Q: What does PBE give for AgCuF8 (C2/m)?
A: The largest atom-resolved magnetic moment is 0.86 μ_B and the magnetisation μ0M is 0.00 T.

Task: estimate the r2SCAN result for Li2CoCrS4 (C2/m, #12).
Answer: ΔEf -1.07 eV atom⁻¹